Simulation summary

ordered NiGe0.5Si0.5 (space group Pmc21), (010) surface plane, 11.5 Å thick film by PET-OMat-S (machine-learned potential) → surface energy 1.8 J/m²
TaW3 (space group Fm-3m), (110) surface plane, 9.0 Å thick film by PBE → surface energy 3.2 J/m²